Calculated properties

Crystal & Symmetry & System & Method & Remark & Result \\
\hline
TiSi2 & Cmcm & Re migration by the vacancy mechanism, on Ti's site, paired with a vacancy of Ti, axes a < c < b & RPBE on r²SCAN geometries & not checked against measurements; an upper bound; activation energies built on it missed their lab check & migration energy along [001] 4.43 eV; upper limit of the migration energy within the (010) plane 5.02 eV; E$_m$ (3D), upper bound 6.29 eV; maximum saddle-point energy of the dopant-moving jumps, with the lowest dopant–vacancy pair as zero 3.77 eV \\
BiSbTe$_3$ & P2/m & Sb-site Nb ($\mathrm{Nb_{Sb}}$), atomically ordered alloy & r²SCAN+rVV10 with HSE06 band edges & an unsure finite-size correction; a charge may not be stable; this method missed its lab check on levels & ZPL position for hole capture by a center of charge 0 0.32 eV; Franck–Condon shift for hole capture at charge 0 0.13 eV; average phonon energy for hole capture in charge state 0 14 meV; S (Huang–Rhys, lower bound) for h⁺ capture at q = 0 9.2; classical activation barrier to radiationless hole capture at a centre of charge 0 0.07 eV \\
initially clean Al(111) with 29.0 F atoms added per nm² & - & recoil ejection of Al from the surface, kick along the outward normal to the Al atom, which has 6 Al-F and 3 Al-Al bonds to the surface and lies 0.98 Å below the highest atom, 0.83 nm² cell at 0 K & r2SCAN & this method missed its lab check on differences between elements' cohesive energies & unrelaxed removal energy of neutral Al (all atoms fixed) 17.63 eV \\
the reaction CH3OH* + O* → CH3O* + OH* on Mo(110) precovered with 6.2 O per nm² & - & 1.12 nm² cell & optB88-vdW//rev-vdW-DF2 & the same calculation in rev-vdW-DF2 missed its lab check on clean surfaces' barriers & activation energy relative to the separately adsorbed reactants 0.43 eV; activation barrier for the back reaction starting from separately adsorbed products 0.93 eV; change in transition-state energy from the clean surface, with both energies relative to the gas 0.49 eV \\
O_i near the o-Hf$_{0.5}$Zr$_{0.5}$O$_2$(100)/a-Al$_2$O$_3$ interface & - & 4.7 Å into the orthorhombic Hf0.5Zr0.5O2 from interface 2, bonded to 1 Hf + 2 Zr at charge 0, bonded to 2 Hf + 2 Zr at charge -2 & HISS & one site in one model; the defect moves or rebonds away from this site; its depth differs with its charge; the same calculation in HSE06 missed its lab check & E$_t$ − E$_V$ (0/-2, o-Hf$_{0.5}$Zr$_{0.5}$O$_2$) 2.88 eV \\
α-Al2O3 & R-3c & Y on Al's site next to interstitial H, charge +1, atom: Al with 6 O at 1.78 to 2.19 Å, 2.1 Å from the defect & r²SCAN ΔSCF & such values missed their lab check, which had only other elements & Al 2p binding energy shift with respect to the pristine bulk 0.59 eV; Al 2p BE shift due to initial-state effects, relative to the perfect lattice 0.60 eV; final-state relaxation contribution to the Al 2p BE shift from the perfect-lattice value -0.01 eV \\
amorphous In-Ga-Zn oxide (In:Ga:Zn = 4:1:1) & - & O vacancy with one H 2.0 Å away (charge 0; as H on metal; the missing O was bonded to 3 In and 1 Zn; the metals nearest to the vacant site are In at 1.9 Å, Ga at 1.9 Å, In at 2.5 Å, In at 3.0 Å and Zn at 3.0 Å) & HSE06 & not checked against measurements; a learned potential made the glass; the structure isn't a minimum in HSE06; it may ionize in a larger cell & E(q) − [E(q+1) + E(q−1)]/2 (positive means charge state q is never stable) 1.85 eV \\
zircon-type HfSiO$_4$ & - & Hf-site Co ($\mathrm{Co_{Hf}}$), charge -2, spin 3/2, about Cs symmetry, nucleus: O with 1 Si at 1.60 Å, 1 Co at 2.05 Å and 1 Hf at 2.16 Å, 2.05 Å from the atom with the most spin & DD-PBE0 on HSE06 geometries & the sign means little, as η is near 1 & ¹⁷O nuclear quadrupole coupling e²Qq/h 2.78 MHz \\
monoclinic HfO2 & P21/c & La on Hf's site next to Nb on Hf's site, charge 0, atom: Nb with 7 O at 1.87 to 2.24 Å, part of the defect & PBEsol ΔSCF on r²SCAN geometries & such values missed their lab check, which had only other elements & Nb 3d core-level binding energy shift relative to substitutional Nb on the Hf site in charge state +1 -0.32 eV \\
oxidation of the Ge-Ge bond in the GeH(GeH$_3$)$_2$-GeH$_3$ cluster (a model for germanium) by H$_2$O$_2$ in the presence of HCl in aqueous medium & - & microsolvated by 3 additional waters, 1 M etchant with its components preassociated, oxidation in a single step & r²SCAN-D4/SMD//B3LYP-D4 & this method missed its lab check & reactant-complex free energy at 25 °C, referenced to the free reactants 30.6 kJ mol⁻¹; ΔG‡ relative to separated reactants for 2 Ge-O bonds forming, Ge-Ge bond breaking, O-O bond breaking and H transfer, 25 °C 95.7 kJ mol⁻¹; ΔG of the product complex vs. separated reactants (25 °C) -330.3 kJ mol⁻¹ \\
regular Ge-Ge bond with added H and F near the interface of GeO2 on Ge(001) & - & in the germanium, 1.1 Å away from interface 1 & r2SCAN & one site in one model; not checked against measurements & binding energy (positive if bound) relative to free H and F atoms, charge 0 before and after 6.16 eV; binding energy (positive if bound) relative to a free H atom and a free F atom (Fermi level at the VBM of Ge) 6.16 eV; binding energy (positive if bound) relative to a free H atom and a free F atom (Fermi level at mid-gap of Ge) 6.16 eV; binding energy (positive if bound) relative to a free H atom and a free F atom (Fermi level at the CBM of Ge) 6.16 eV \\
Cl-covered Ge(001)-2×1 & - & reaction SiH4(g) + Cl* → SiH3* + HCl(g) (exchange with a surface group; the two bonds swap partners) at a surface Sn atom next to Ge, 2.56 nm² surface cell & rev-vdW-DF2//r²SCAN+rVV10 & not checked against measurements & adsorption energy before reaction, E(adsorbed) − E(separated) -0.15 eV; E(separated products) − E(separated reactants) 0.19 eV; energy of reaction from isolated reactants to adsorbed products, before any product desorbs 0.12 eV; energy cost of desorbing the gaseous product from the surface 0.07 eV \\